{"formula": "strontium cerate", "sg": "No. 156", "case": "(11-20)-oriented surface, slab thickness = 7.7 Å", "xc": "MACE-MPA-0 (machine-learned potential)", "surface energy σ [J m-2]": 0.8}